r2SCAN+rVV10 run on Ag₂Cl₈NpSr (P1̄, triclinic) finished: NV (300 K) = 3.2e+20 cm^-3, valence-band separation Ev1 − Ev2 within the VBM spin channel = 0.08 eV, magnitude of the VBM offset between spin channels = 0.00 eV